{"compound": "gas-phase dissociative electron attachment e⁻ + Mo(NtBu)H2 → Mo(NtBu)H + H⁻", "method": "PBE0-D3(BJ)//ωB97X-D3(BJ)", "remark": "not checked against measurements", "reaction threshold energy from thermochemistry at 0 K [eV]": 2.10}